{"compound": "S interstitial at the asymmetric 70° (10 -6 -4 1)/(8 -6 -2 -9) grain boundary in hcp Ru", "system": "site ranked 1 of 76 by stability with a machine-learned interatomic potential (1 = most stable), 0.99 solute atoms/nm²", "method": "r2SCAN + Landauer transport", "remark": "this method missed its lab check on pure metals' clean boundaries", "excess specific resistance relative to the clean boundary [fΩ m²]": 0.032, "specific resistance (resistance × area) [fΩ m²]": 0.792, "mean electron reflection probability for incidence from the (10 -6 -4 1) grain [%]": 52.7, "mean electron reflection probability for incidence from the (8 -6 -2 -9) grain [%]": 58.4, "area-normalised Landauer conductance, G/A [×10¹⁵ S/m²]": 0.7015}
{"compound": "H-decorated Σ5 (310)[001] symmetric tilt GB in face-centred cubic Cu", "system": "at interstitial sites, 2.47 atoms nm⁻² of solute", "method": "r2SCAN + Landauer transport", "remark": "this method missed its lab check on pure metals' clean boundaries; may not be converged", "excess specific resistance relative to the clean boundary [fΩ m²]": 0.054, "specific resistance (resistance × area) [fΩ m²]": 0.206, "average electron reflection coefficient [%]": 19.1, "area-normalised Landauer conductance, G/A [×10¹⁵ S/m²]": 0.9257}
{"compound": "C solute at the Σ5 (310)[001] STGB in bcc Mo", "system": "at interstitial sites, 6.37 atoms nm⁻² of solute", "method": "LAK + Landauer transport", "remark": "the same calculation in r2SCAN missed its lab check on pure metals' clean boundaries; the solute changed the boundary's structure", "excess specific resistance relative to the clean boundary [fΩ m²]": 1.13, "specific resistance (resistance × area) [fΩ m²]": 1.83, "average electron reflection coefficient [%]": 68.5, "area-normalised Landauer conductance, G/A [×10¹⁵ S/m²]": 0.3738}